Computed values

DFT-r2SCAN gives Al2Au2BaMg [P-3m1, no. 164] an electric field gradient (EFG) V_zz at gold nuclei of 10.6 ×10²¹ V/m², an asymmetry parameter of the electric field gradient at Au of 0.00, an Au quadrupolar coupling magnitude of 140 MHz and a frequency of the uppermost Au NQR line of 70.1 MHz.
DFT-r2SCAN predicts that BNdPt2 [P6_222, no. 180] has an electric field gradient (EFG) V_zz at platinum nuclei of 21.5 ×10²¹ V/m² and an asymmetry parameter of the electric field gradient at Pt of 0.55.
DFT-r2SCAN gives Ir2Ni3 [R-3m, no. 166] an electric field gradient (EFG) V_zz at iridium nuclei of 6.24 ×10²¹ V/m², an asymmetry parameter of the electric field gradient at Ir of 0.00, an Ir quadrupolar coupling magnitude of 123 MHz and a frequency of the uppermost Ir NQR line of 61.6 MHz.
r²SCAN+rVV10 gives Rb2HgBr [Cmcm] an electric field gradient (EFG) V_zz at mercury nuclei of 15.3 ×10²¹ V/m², an asymmetry parameter of the electric field gradient at Hg of 0.90, a Hg quadrupolar coupling magnitude of 143 MHz and a frequency of the uppermost Hg NQR line of 80.5 MHz.
DFT-r2SCAN gives ZrNi2Pt [Cmcm] an electric field gradient (EFG) V_zz at platinum nuclei of 17.0 ×10²¹ V/m² and an asymmetry parameter of the electric field gradient at Pt of 0.51.
DFT-r2SCAN predicts that Ag3AuLa2Sn4 [P-4m2, no. 115] has an electric field gradient (EFG) V_zz at gold nuclei of -7.61 ×10²¹ V/m² and an asymmetry parameter of the electric field gradient at Au of 0.00.
DFT-r2SCAN predicts that NiPt6V [P4/mmm, no. 123] has an electric field gradient (EFG) V_zz at vanadium nuclei of -0.36 ×10²¹ V/m², a V quadrupolar coupling magnitude of 0.450 MHz and a frequency of the uppermost V NQR line of 0.097 MHz.
DFT-r2SCAN predicts that Y2Rh3PtGe4 [P-4m2] has an electric field gradient (EFG) V_zz at platinum nuclei of 2.22 ×10²¹ V/m² and an asymmetry parameter of the electric field gradient at Pt of 0.00.
DFT-r2SCAN predicts that VMoIr2 [P4/mmm] has an electric field gradient (EFG) V_zz at iridium nuclei of 5.10 ×10²¹ V/m² and an asymmetry parameter of the electric field gradient at Ir of 0.62.
DFT-r2SCAN predicts that Hg2TcZr3 [P4/mmm, no. 123] has an electric field gradient (EFG) V_zz at mercury nuclei of -9.47 ×10²¹ V/m² and an asymmetry parameter of the electric field gradient at Hg of 0.16.
DFT-r2SCAN gives Ag7AuF12 [Immm, no. 71] an electric field gradient (EFG) V_zz at gold nuclei of -14.1 ×10²¹ V/m², an asymmetry parameter of the electric field gradient at Au of 0.26, an Au quadrupolar coupling magnitude of 187 MHz and a frequency of the uppermost Au NQR line of 94.4 MHz.
DFT-r2SCAN predicts that Al7Au3Dy [R-3c, no. 167] has an electric field gradient (EFG) V_zz at gold nuclei of -6.04 ×10²¹ V/m², an asymmetry parameter of the electric field gradient at Au of 0.86, an Au quadrupolar coupling magnitude of 79.9 MHz and a frequency of the uppermost Au NQR line of 44.6 MHz.
DFT-r2SCAN gives Al2PdPt2ZnZr3 [Amm2, no. 38] an electric field gradient (EFG) V_zz at platinum nuclei of 39.5 ×10²¹ V/m² and an asymmetry parameter of the electric field gradient at Pt of 0.07.
DFT-r2SCAN predicts that Au2Sr3Zn4 [C2/m, no. 12] has an electric field gradient (EFG) V_zz at gold nuclei of 26.9 ×10²¹ V/m², an asymmetry parameter of the electric field gradient at Au of 0.17, an Au quadrupolar coupling magnitude of 356 MHz and a frequency of the uppermost Au NQR line of 179 MHz.
DFT-r2SCAN gives AuPd2Sr3 [Cmmm, no. 65] an electric field gradient (EFG) V_zz at gold nuclei of -1.38 ×10²¹ V/m² and an asymmetry parameter of the electric field gradient at Au of 0.73.
r²SCAN+rVV10 gives AuI6Pa [P-1, no. 2] an electric field gradient (EFG) V_zz at gold nuclei of -32.9 ×10²¹ V/m², an asymmetry parameter of the electric field gradient at Au of 0.23, an Au quadrupolar coupling magnitude of 435 MHz and a frequency of the uppermost Au NQR line of 219 MHz.
DFT-r2SCAN predicts that AlAu2Ba [P6_3/mmc, no. 194] has an electric field gradient (EFG) V_zz at gold nuclei of 26.7 ×10²¹ V/m² and an asymmetry parameter of the electric field gradient at Au of 0.00.
DFT-r2SCAN predicts that AuMnPtZn [I-4m2, no. 119] has an electric field gradient (EFG) V_zz at platinum nuclei of -5.89 ×10²¹ V/m², an asymmetry parameter of the electric field gradient at Pt of 0.33, an electric field gradient (EFG) V_zz at gold nuclei of -14.5 ×10²¹ V/m², an asymmetry parameter of the electric field gradient at Au of 0.15, an Au quadrupolar coupling magnitude of 192 MHz and a frequency of the uppermost Au NQR line of 96.4 MHz.
DFT-r2SCAN predicts that V6IrGa [Amm2] has an electric field gradient (EFG) V_zz at iridium nuclei of -9.94 ×10²¹ V/m², an asymmetry parameter of the electric field gradient at Ir of 0.16, an Ir quadrupolar coupling magnitude of 196 MHz and a frequency of the uppermost Ir NQR line of 98.5 MHz.
DFT-r2SCAN predicts that CuH6IrNa2 [P-3m1, no. 164] has an electric field gradient (EFG) V_zz at iridium nuclei of 2.73 ×10²¹ V/m² and an asymmetry parameter of the electric field gradient at Ir of 0.00.
r²SCAN+rVV10 predicts that Br8H2KOs [P-1, no. 2] has an electric field gradient (EFG) V_zz at osmium nuclei of 5.56 ×10²¹ V/m² and an asymmetry parameter of the electric field gradient at Os of 0.33.
DFT-r2SCAN predicts that Au2Dy2In [P4/mbm, no. 127] has an electric field gradient (EFG) V_zz at gold nuclei of 20.2 ×10²¹ V/m², an asymmetry parameter of the electric field gradient at Au of 0.62, an Au quadrupolar coupling magnitude of 267 MHz and a frequency of the uppermost Au NQR line of 142 MHz.
DFT-r2SCAN gives ordered Zr2.5Ti0.5Au [P-4m2, no. 115] an electric field gradient (EFG) V_zz at gold nuclei of -1.61 ×10²¹ V/m² and an asymmetry parameter of the electric field gradient at Au of 0.20.
DFT-r2SCAN gives Ir2La2NiScSn3 [Amm2, no. 38] an electric field gradient (EFG) V_zz at iridium nuclei of 32.5 ×10²¹ V/m², an asymmetry parameter of the electric field gradient at Ir of 0.93, an Ir quadrupolar coupling magnitude of 642 MHz and a frequency of the uppermost Ir NQR line of 364 MHz.